## aqueous cleavage of the Si-O bond of SiF-O at a corner of the cage Si4O6, whose other corners bear H (a cluster model of SiO2) by water, 3 additional explicit water molecules, pure water, associative mechanism
ωB97M-V/SMD//B3LYP-D4 results
remark: this method missed its lab check
ΔG‡ component at 25 °C from the electronic energy in vacuum: -25.8 kJ/mol
implicit solvation contribution to the free energy barrier at 25 °C: 7.1 kJ/mol
ΔZPE‡ at 25 °C: 4.7 kJ/mol
thermal correction to ΔH‡ at 25 °C (ZPE not included): 1.8 kJ/mol
contribution of the entropy of activation to ΔG‡ at 25 °C (−TΔS‡): 41.7 kJ/mol

## aqueous reaction Ge(OH)$_{3}$-NH$_{2}$ + F⁻ (Ge–N cleavage, cluster model of an oxidized Ge nitride surface), 3 additional explicit water molecules, 1 M etchant, associative mechanism
ωB97M-V/SMD//B3LYP-D4 results
remark: this method missed its lab check
ΔG‡ component at 25 °C from the electronic energy in vacuum: -108.0 kJ/mol
implicit solvation contribution to the free energy barrier at 25 °C: 73.6 kJ/mol
ΔZPE‡ at 25 °C: 9.6 kJ/mol
thermal correction to ΔH‡ at 25 °C (ZPE not included): -8.1 kJ/mol
contribution of the entropy of activation to ΔG‡ at 25 °C (−TΔS‡): 71.2 kJ/mol

## breaking of the Al–O bond in the [Al(OH)$_{3}$-OSi(OH)$_{3}$]⁻ cluster model of aluminum silicate by aqueous OH⁻, hydrolysis in 1 M etchant with 3 extra explicit solvent waters
ωB97M-V/SMD//B3LYP-D4 results
remark: this method missed its lab check; continuum solvation is poor at so high a charge; the metal has fewer neighbors than in many solids, so may react far more easily than its film; the metal may hold too few waters; ωB97M-V's barriers on metals are below measured ones; forms with a further bridge, which can be much lower, were left out
ΔG‡ component at 25 °C from the electronic energy in vacuum: 55.7 kJ/mol
implicit solvation contribution to the free energy barrier at 25 °C: -13.4 kJ/mol
ΔZPE‡ at 25 °C: -5.2 kJ/mol
thermal correction to ΔH‡ at 25 °C (ZPE not included): -0.6 kJ/mol
contribution of the entropy of activation to ΔG‡ at 25 °C (−TΔS‡): 2.6 kJ/mol

## the aqueous cleavage of the Si-O bond of Si(OH)3-OSiH3 (a cluster model of SiO2) by HF2⁻, no further explicit waters, etchant at 1 mol/L, associative path
ωB97M-V/SMD//B3LYP-D4 results
remark: this method missed its lab check; with so few waters the separated reactants lie too high, so the etchant seems too reactive
ΔG‡ component at 25 °C from the electronic energy in vacuum: 29.6 kJ/mol
implicit solvation contribution to the free energy barrier at 25 °C: -2.9 kJ/mol
ΔZPE‡ at 25 °C: 1.2 kJ/mol
thermal correction to ΔH‡ at 25 °C (ZPE not included): -3.3 kJ/mol
contribution of the entropy of activation to ΔG‡ at 25 °C (−TΔS‡): 11.1 kJ/mol

## breaking of the Ge-O bond in a cluster model of GeO$_{2}$, GeF$_{3}$-OGe(OH)$_{3}$, on reaction with HF$_{2}$⁻ in the aqueous phase, 3 additional explicit water molecules, 1 M etchant, associative mechanism
ωB97M-V/SMD//B3LYP-D4 results
remark: this method missed its lab check
ΔG‡ component at 25 °C from the electronic energy in vacuum: -48.4 kJ/mol
implicit solvation contribution to the free energy barrier at 25 °C: 107.1 kJ/mol
ΔZPE‡ at 25 °C: -8.6 kJ/mol
thermal correction to ΔH‡ at 25 °C (ZPE not included): 0.4 kJ/mol
contribution of the entropy of activation to ΔG‡ at 25 °C (−TΔS‡): -2.6 kJ/mol

## aqueous cleavage of the Si-O bond of Si(CH2NH2)(OH)2-OSiH3 (a cluster model of a low-k film or a silane's monolayer) by OH⁻, 3 additional explicit water molecules, 1 M etchant, associative mechanism
ωB97M-V/SMD//B3LYP-D4 results
remark: this method missed its lab check
ΔG‡ component at 25 °C from the electronic energy in vacuum: 60.9 kJ/mol
implicit solvation contribution to the free energy barrier at 25 °C: -5.9 kJ/mol
ΔZPE‡ at 25 °C: -2.5 kJ/mol
thermal correction to ΔH‡ at 25 °C (ZPE not included): -5.0 kJ/mol
contribution of the entropy of activation to ΔG‡ at 25 °C (−TΔS‡): 12.5 kJ/mol

## Si–C bond cleavage in Si(OH)F$_{2}$-CH$_{2}$SiH$_{3}$ (SiC or SiCO cluster model) via acid hydrolysis with H$_{3}$O⁺ in water, 3 additional explicit water molecules, 1 M etchant, associative mechanism
ωB97M-V/SMD//B3LYP-D4 results
remark: this method missed its lab check; probably too high, as the hydronium must stay beside the bond
ΔG‡ component at 25 °C from the electronic energy in vacuum: 145.7 kJ/mol
implicit solvation contribution to the free energy barrier at 25 °C: -25.4 kJ/mol
ΔZPE‡ at 25 °C: 6.3 kJ/mol
thermal correction to ΔH‡ at 25 °C (ZPE not included): -7.2 kJ/mol
contribution of the entropy of activation to ΔG‡ at 25 °C (−TΔS‡): 68.8 kJ/mol

## aqueous-phase HF$_{2}$⁻ attack cleaving the Hf–N linkage of the Hf(OH)$_{3}$-NHHf(OH)$_{3}$ cluster representing an oxidized hafnium nitride surface, 3 added explicit waters, c(etchant) = 1 mol/L, via initial addition of the new group to the metal
ωB97M-V/SMD//B3LYP-D4 results
remark: this method missed its lab check; the metal has fewer neighbors than in many solids, so may react far more easily than its film; the metal may hold too few waters; ωB97M-V's barriers on metals are below measured ones; forms with a further bridge, which can be much lower, were left out
ΔG‡ component at 25 °C from the electronic energy in vacuum: 86.1 kJ/mol
implicit solvation contribution to the free energy barrier at 25 °C: 17.9 kJ/mol
ΔZPE‡ at 25 °C: -6.6 kJ/mol
thermal correction to ΔH‡ at 25 °C (ZPE not included): -0.8 kJ/mol
contribution of the entropy of activation to ΔG‡ at 25 °C (−TΔS‡): -0.1 kJ/mol

## the aqueous cleavage of the Si-N bond of Si(SiH3)(NH2)2-NHSiH3 (a cluster model of silicon-rich nitride) by water (helped by H3PO4), 3 further explicit waters, etchant at 1 mol/L, associative path
ωB97M-V/SMD//B3LYP-D4 results
remark: this method missed its lab check; probably overstates the barrier, as another protonated group would leave first; ωB97M-V's Si-N barriers are far below those from measured etch rates
ΔG‡ component at 25 °C from the electronic energy in vacuum: 136.0 kJ/mol
implicit solvation contribution to the free energy barrier at 25 °C: -65.1 kJ/mol
ΔZPE‡ at 25 °C: -10.8 kJ/mol
thermal correction to ΔH‡ at 25 °C (ZPE not included): -3.2 kJ/mol
contribution of the entropy of activation to ΔG‡ at 25 °C (−TΔS‡): 5.2 kJ/mol

## Si-O scission by HO$_{2}$⁻(aq) (no O-O scission in the anion, SiO$_{2}$ modeled as the cluster Si(OSiH$_{3}$)$_{3}$-OH), 3 additional explicit water molecules, 1 M etchant, associative mechanism
ωB97M-V/SMD//B3LYP-D4 results
remark: this method missed its lab check
ΔG‡ component at 25 °C from the electronic energy in vacuum: 72.7 kJ/mol
implicit solvation contribution to the free energy barrier at 25 °C: -1.2 kJ/mol
ΔZPE‡ at 25 °C: -2.6 kJ/mol
thermal correction to ΔH‡ at 25 °C (ZPE not included): -4.0 kJ/mol
contribution of the entropy of activation to ΔG‡ at 25 °C (−TΔS‡): 9.7 kJ/mol

## reaction of liquid water with Si(GeH$_{3}$)(SiH$_{3}$)$_{2}$-H (a cluster model of SiGe) that breaks the Si-H bond, 3 additional explicit water molecules, pure water, associative mechanism
ωB97M-V/SMD//B3LYP-D4 results
remark: this method missed its lab check
ΔG‡ component at 25 °C from the electronic energy in vacuum: 141.3 kJ/mol
implicit solvation contribution to the free energy barrier at 25 °C: -34.8 kJ/mol
ΔZPE‡ at 25 °C: -10.6 kJ/mol
thermal correction to ΔH‡ at 25 °C (ZPE not included): -1.2 kJ/mol
contribution of the entropy of activation to ΔG‡ at 25 °C (−TΔS‡): 46.6 kJ/mol

## cleavage of the Al-O bond in Al(OH)$_{2}$(H$_{2}$O)-OSi(OH)$_{3}$ (a model cluster for Al silicate) by aqueous NH$_{3}$, 3 added explicit waters, c(etchant) = 1 mol/L, via initial addition of the new group to the metal
ωB97M-V/SMD//B3LYP-D4 results
remark: this method missed its lab check; the metal has fewer neighbors than in many solids, so may react far more easily than its film; the metal may hold too few waters; ωB97M-V's barriers on metals are below measured ones; forms with a further bridge, which can be much lower, were left out
ΔG‡ component at 25 °C from the electronic energy in vacuum: 67.0 kJ/mol
implicit solvation contribution to the free energy barrier at 25 °C: -7.7 kJ/mol
ΔZPE‡ at 25 °C: -7.7 kJ/mol
thermal correction to ΔH‡ at 25 °C (ZPE not included): -5.4 kJ/mol
contribution of the entropy of activation to ΔG‡ at 25 °C (−TΔS‡): 11.0 kJ/mol

## cleavage of the Ge–O bond by HF in water for the GeF$_{3}$-OSiH$_{3}$ cluster model of oxidized SiGe, 3 additional explicit water molecules, 1 M etchant, associative mechanism
ωB97M-V/SMD//B3LYP-D4 results
remark: this method missed its lab check
ΔG‡ component at 25 °C from the electronic energy in vacuum: 3.2 kJ/mol
implicit solvation contribution to the free energy barrier at 25 °C: 46.3 kJ/mol
ΔZPE‡ at 25 °C: -3.2 kJ/mol
thermal correction to ΔH‡ at 25 °C (ZPE not included): -0.8 kJ/mol
contribution of the entropy of activation to ΔG‡ at 25 °C (−TΔS‡): -0.7 kJ/mol

## the aqueous cleavage of the Ge-O bond of Ge(OH)3-OSiH3 (a cluster model of SiGe's oxide) by F⁻, 3 further explicit waters, etchant at 1 mol/L, associative path
ωB97M-V/SMD//B3LYP-D4 results
remark: this method missed its lab check
ΔG‡ component at 25 °C from the electronic energy in vacuum: -121.1 kJ/mol
implicit solvation contribution to the free energy barrier at 25 °C: 97.3 kJ/mol
ΔZPE‡ at 25 °C: 13.3 kJ/mol
thermal correction to ΔH‡ at 25 °C (ZPE not included): -6.2 kJ/mol
contribution of the entropy of activation to ΔG‡ at 25 °C (−TΔS‡): 70.9 kJ/mol

## the aqueous cleavage of the Ge-Ge bond of GeH2(OH)-GeH3 (a cluster model of germanium) by HF, 3 further explicit waters, etchant at 1 mol/L, associative path
ωB97M-V/SMD//B3LYP-D4 results
remark: this method missed its lab check; ωB97M-V's barriers for Ge and SiGe are far above those from measured etch rates
ΔG‡ component at 25 °C from the electronic energy in vacuum: 139.6 kJ/mol
implicit solvation contribution to the free energy barrier at 25 °C: -45.7 kJ/mol
ΔZPE‡ at 25 °C: -0.4 kJ/mol
thermal correction to ΔH‡ at 25 °C (ZPE not included): 0.8 kJ/mol
contribution of the entropy of activation to ΔG‡ at 25 °C (−TΔS‡): 46.6 kJ/mol

## the aqueous cleavage of the Si-Si bond of Si(OH)-Si under the dimer of a nine-atom cage cut from Si(100) and capped with H (a cluster model of silicon) by HF2⁻, 3 further explicit waters, etchant at 1 mol/L, associative path
ωB97M-V/SMD//B3LYP-D4 results
remark: this method missed its lab check
ΔG‡ component at 25 °C from the electronic energy in vacuum: -100.7 kJ/mol
implicit solvation contribution to the free energy barrier at 25 °C: 110.8 kJ/mol
ΔZPE‡ at 25 °C: -7.9 kJ/mol
thermal correction to ΔH‡ at 25 °C (ZPE not included): 0.4 kJ/mol
contribution of the entropy of activation to ΔG‡ at 25 °C (−TΔS‡): 54.1 kJ/mol

## aqueous cleavage of the Si-H bond of Si(SiH3)(CH3)(OH)-H (a cluster model of silicon with carbon) by OH⁻, 3 additional explicit water molecules, 1 M etchant, associative mechanism
ωB97M-V/SMD//B3LYP-D4 results
remark: this method missed its lab check
ΔG‡ component at 25 °C from the electronic energy in vacuum: 50.4 kJ/mol
implicit solvation contribution to the free energy barrier at 25 °C: 3.3 kJ/mol
ΔZPE‡ at 25 °C: -8.7 kJ/mol
thermal correction to ΔH‡ at 25 °C (ZPE not included): -4.9 kJ/mol
contribution of the entropy of activation to ΔG‡ at 25 °C (−TΔS‡): 13.6 kJ/mol

## the aqueous oxidation of the Si-Si bond of SiH(GeH3)2-SiH3 (a cluster model of SiGe) by H2O2, 3 further explicit waters, etchant at 1 mol/L, one-step oxidation
ωB97M-V/SMD//B3LYP-D4 results
remark: this method missed its lab check
ΔG‡ component at 25 °C from the electronic energy in vacuum: 60.4 kJ/mol
implicit solvation contribution to the free energy barrier at 25 °C: 14.4 kJ/mol
ΔZPE‡ at 25 °C: 0.4 kJ/mol
thermal correction to ΔH‡ at 25 °C (ZPE not included): -4.0 kJ/mol
contribution of the entropy of activation to ΔG‡ at 25 °C (−TΔS‡): 62.6 kJ/mol

## aqueous oxidation of the Si-Si bond of Si(OH)3-SiH2BH3⁻ (a cluster model of boron-doped silicon) by H2O2, with 3 extra water molecules treated explicitly, 1 mol L⁻¹ etchant, oxidation via a multistep mechanism
ωB97M-V/SMD//B3LYP-D4 results
remark: this method missed its lab check; a lower path may exist
ΔG‡ component at 25 °C from the electronic energy in vacuum: -23.1 kJ/mol
implicit solvation contribution to the free energy barrier at 25 °C: 82.6 kJ/mol
ΔZPE‡ at 25 °C: 5.4 kJ/mol
thermal correction to ΔH‡ at 25 °C (ZPE not included): -6.3 kJ/mol
contribution of the entropy of activation to ΔG‡ at 25 °C (−TΔS‡): 66.6 kJ/mol

## the aqueous cleavage of the Ga-O bond of Ga(OH)2(H2O)-OZn(OH)(H2O)2 (a cluster model of an oxide of In, Ga, Zn or Sn, such as IGZO or ITO) by H2O2 (keeping its O-O bond), 3 further explicit waters, etchant at 1 mol/L, a path on which the metal first binds the new group
ωB97M-V/SMD//B3LYP-D4 results
remark: this method missed its lab check; the metal has fewer neighbors than in many solids, so may react far more easily than its film; the metal may hold too few waters; ωB97M-V's barriers on metals are below measured ones; forms with a further bridge, which can be much lower, were left out
ΔG‡ component at 25 °C from the electronic energy in vacuum: 208.5 kJ/mol
implicit solvation contribution to the free energy barrier at 25 °C: -147.5 kJ/mol
ΔZPE‡ at 25 °C: -9.2 kJ/mol
thermal correction to ΔH‡ at 25 °C (ZPE not included): 4.1 kJ/mol
contribution of the entropy of activation to ΔG‡ at 25 °C (−TΔS‡): -10.3 kJ/mol

## attack of HF(aq) that breaks the Si–N bond of Si(NH$_{2}$)$_{2}$F-NH$_{2}$ (a cluster representing silicon nitride), 3 additional explicit water molecules, 1 M etchant, associative mechanism
ωB97M-V/SMD//B3LYP-D4 results
remark: this method missed its lab check; ωB97M-V's Si-N barriers are far below those from measured etch rates
ΔG‡ component at 25 °C from the electronic energy in vacuum: 12.5 kJ/mol
implicit solvation contribution to the free energy barrier at 25 °C: 33.9 kJ/mol
ΔZPE‡ at 25 °C: -15.1 kJ/mol
thermal correction to ΔH‡ at 25 °C (ZPE not included): 5.7 kJ/mol
contribution of the entropy of activation to ΔG‡ at 25 °C (−TΔS‡): -13.3 kJ/mol

## aqueous cleavage of the Hf-O bond of HfF3-OSi(OH)3 (a cluster model of a silicate of Hf) by water, model with 3 extra explicit waters, bond hydrolysis in pure water
ωB97M-V/SMD//B3LYP-D4 results
remark: this method missed its lab check; rough, as its top isn't a saddle; the metal has fewer neighbors than in many solids, so may react far more easily than its film; the metal may hold too few waters; ωB97M-V's barriers on metals are below measured ones; forms with a further bridge, which can be much lower, were left out
ΔG‡ component at 25 °C from the electronic energy in vacuum: 74.7 kJ/mol
implicit solvation contribution to the free energy barrier at 25 °C: 2.8 kJ/mol
ΔZPE‡ at 25 °C: -7.3 kJ/mol
thermal correction to ΔH‡ at 25 °C (ZPE not included): -0.4 kJ/mol
contribution of the entropy of activation to ΔG‡ at 25 °C (−TΔS‡): -0.6 kJ/mol

## aqueous cleavage of the Si-Si bond of SiH(OH)-SiH2 in the ring SiH(OH)(SiH2)3 (a cluster model of amorphous silicon) by HF, 3 additional explicit water molecules, 1 M etchant, associative mechanism
ωB97M-V/SMD//B3LYP-D4 results
remark: this method missed its lab check
ΔG‡ component at 25 °C from the electronic energy in vacuum: 15.6 kJ/mol
implicit solvation contribution to the free energy barrier at 25 °C: -13.8 kJ/mol
ΔZPE‡ at 25 °C: 3.4 kJ/mol
thermal correction to ΔH‡ at 25 °C (ZPE not included): 0.8 kJ/mol
contribution of the entropy of activation to ΔG‡ at 25 °C (−TΔS‡): 48.6 kJ/mol

## aqueous cleavage of the Ga-O bond of Ga(OH)2(H2O)-OIn(OH)2(H2O) (a cluster model of an oxide of In, Ga, Zn or Sn, such as IGZO or ITO) by F⁻, 3 added explicit waters, c(etchant) = 1 mol/L, via initial addition of the new group to the metal
ωB97M-V/SMD//B3LYP-D4 results
remark: this method missed its lab check; the metal has fewer neighbors than in many solids, so may react far more easily than its film; the metal may hold too few waters; ωB97M-V's barriers on metals are below measured ones; forms with a further bridge, which can be much lower, were left out
ΔG‡ component at 25 °C from the electronic energy in vacuum: 8.6 kJ/mol
implicit solvation contribution to the free energy barrier at 25 °C: 15.4 kJ/mol
ΔZPE‡ at 25 °C: -1.4 kJ/mol
thermal correction to ΔH‡ at 25 °C (ZPE not included): -2.6 kJ/mol
contribution of the entropy of activation to ΔG‡ at 25 °C (−TΔS‡): 6.0 kJ/mol

## the aqueous cleavage of the Zr-O bond of Zr(OH)3-OZr(OH)3 (a cluster model of ZrO2) by HF, 3 further explicit waters, etchant at 1 mol/L, a path on which the metal first binds the new group
ωB97M-V/SMD//B3LYP-D4 results
remark: this method missed its lab check; the metal has fewer neighbors than in many solids, so may react far more easily than its film; the metal may hold too few waters; ωB97M-V's barriers on metals are below measured ones; forms with a further bridge, which can be much lower, were left out
ΔG‡ component at 25 °C from the electronic energy in vacuum: 57.3 kJ/mol
implicit solvation contribution to the free energy barrier at 25 °C: -10.4 kJ/mol
ΔZPE‡ at 25 °C: 3.4 kJ/mol
thermal correction to ΔH‡ at 25 °C (ZPE not included): -4.6 kJ/mol
contribution of the entropy of activation to ΔG‡ at 25 °C (−TΔS‡): 9.4 kJ/mol

## the aqueous cleavage of the Si-H bond of SiH(SiH3)2-H (a cluster model of silicon) by H2F3⁻, 3 further explicit waters, etchant at 1 mol/L, associative path
ωB97M-V/SMD//B3LYP-D4 results
remark: this method missed its lab check
ΔG‡ component at 25 °C from the electronic energy in vacuum: 4.7 kJ/mol
implicit solvation contribution to the free energy barrier at 25 °C: 27.3 kJ/mol
ΔZPE‡ at 25 °C: -1.9 kJ/mol
thermal correction to ΔH‡ at 25 °C (ZPE not included): -0.2 kJ/mol
contribution of the entropy of activation to ΔG‡ at 25 °C (−TΔS‡): 50.6 kJ/mol

## Si–N bond cleavage in Si(NHSiH$_{3}$)$_{2}$F-NHSiH$_{3}$ (a silicon nitride cluster model) by HF$_{2}$⁻ with NH$_{4}$⁺ in aqueous solution, 3 extra explicit H2O, [preassociated etchant] = 1 M, associative mechanism
ωB97M-V/SMD//B3LYP-D4 results
remark: this method missed its lab check; ωB97M-V's Si-N barriers are far below those from measured etch rates
ΔG‡ component at 25 °C from the electronic energy in vacuum: -11.9 kJ/mol
implicit solvation contribution to the free energy barrier at 25 °C: -5.6 kJ/mol
ΔZPE‡ at 25 °C: 9.0 kJ/mol
thermal correction to ΔH‡ at 25 °C (ZPE not included): -2.8 kJ/mol
contribution of the entropy of activation to ΔG‡ at 25 °C (−TΔS‡): 60.4 kJ/mol

## aqueous acid attack by H$_{3}$O⁺ on cluster-modeled GaSb (GaCl$_{2}$(H$_{2}$O)-SbH$_{2}$) with hydrolytic Ga-Sb bond rupture, hydrolysis in 1 M etchant with 3 extra explicit solvent waters
ωB97M-V/SMD//B3LYP-D4 results
remark: this method missed its lab check; the metal has fewer neighbors than in many solids, so may react far more easily than its film; the metal may hold too few waters; ωB97M-V's barriers on metals are below measured ones
ΔG‡ component at 25 °C from the electronic energy in vacuum: 32.1 kJ/mol
implicit solvation contribution to the free energy barrier at 25 °C: 3.2 kJ/mol
ΔZPE‡ at 25 °C: -2.8 kJ/mol
thermal correction to ΔH‡ at 25 °C (ZPE not included): -3.8 kJ/mol
contribution of the entropy of activation to ΔG‡ at 25 °C (−TΔS‡): 62.1 kJ/mol

## aqueous acid attack by H$_{3}$O⁺ on cluster-modeled InP (In(OH)$_{2}$(H$_{2}$O)-PH$_{2}$) with hydrolytic In-P bond rupture, hydrolysis in 1 M etchant with 3 extra explicit solvent waters
ωB97M-V/SMD//B3LYP-D4 results
remark: this method missed its lab check; the metal has fewer neighbors than in many solids, so may react far more easily than its film; the metal may hold too few waters; ωB97M-V's barriers on metals are below measured ones
ΔG‡ component at 25 °C from the electronic energy in vacuum: 175.4 kJ/mol
implicit solvation contribution to the free energy barrier at 25 °C: -55.0 kJ/mol
ΔZPE‡ at 25 °C: -18.2 kJ/mol
thermal correction to ΔH‡ at 25 °C (ZPE not included): -1.2 kJ/mol
contribution of the entropy of activation to ΔG‡ at 25 °C (−TΔS‡): 0.8 kJ/mol

## silicon nitride wet-etch step in which H2O cleaves the Si-N bond of the model cluster SiH(OH)$_{2}$-NHSiH$_{3}$ in aqueous solution, direct reaction in pure water with 3 more waters included explicitly, no intermediate adduct
ωB97M-V/SMD//B3LYP-D4 results
remark: this method missed its lab check; ωB97M-V's Si-N barriers are far below those from measured etch rates
ΔG‡ component at 25 °C from the electronic energy in vacuum: 73.4 kJ/mol
implicit solvation contribution to the free energy barrier at 25 °C: -30.6 kJ/mol
ΔZPE‡ at 25 °C: 0.8 kJ/mol
thermal correction to ΔH‡ at 25 °C (ZPE not included): 0.2 kJ/mol
contribution of the entropy of activation to ΔG‡ at 25 °C (−TΔS‡): 38.8 kJ/mol

## OH⁻ attack on cluster-modeled low-k organosilicate (SiF$_{3}$-CH$_{3}$) in water with Si-C bond rupture, 1 further explicit water, etchant at 1 mol/L, associative path
ωB97M-V/SMD//B3LYP-D4 results
remark: this method missed its lab check; with so few waters the separated reactants lie too high, so the etchant seems too reactive
ΔG‡ component at 25 °C from the electronic energy in vacuum: 171.1 kJ/mol
implicit solvation contribution to the free energy barrier at 25 °C: -28.0 kJ/mol
ΔZPE‡ at 25 °C: -7.8 kJ/mol
thermal correction to ΔH‡ at 25 °C (ZPE not included): -5.5 kJ/mol
contribution of the entropy of activation to ΔG‡ at 25 °C (−TΔS‡): 14.5 kJ/mol

## HF-mediated Si–Ge bond hydrolysis in SiH$_{2}$(GeH$_{3}$)–GeH$_{3}$ (SiGe cluster model) in water, with 3 extra water molecules treated explicitly, 1 mol L⁻¹ etchant, direct pathway involving no adduct
ωB97M-V/SMD//B3LYP-D4 results
remark: this method missed its lab check; ωB97M-V's barriers for Ge and SiGe are far above those from measured etch rates
ΔG‡ component at 25 °C from the electronic energy in vacuum: 128.5 kJ/mol
implicit solvation contribution to the free energy barrier at 25 °C: -54.4 kJ/mol
ΔZPE‡ at 25 °C: -3.0 kJ/mol
thermal correction to ΔH‡ at 25 °C (ZPE not included): 0.1 kJ/mol
contribution of the entropy of activation to ΔG‡ at 25 °C (−TΔS‡): 53.0 kJ/mol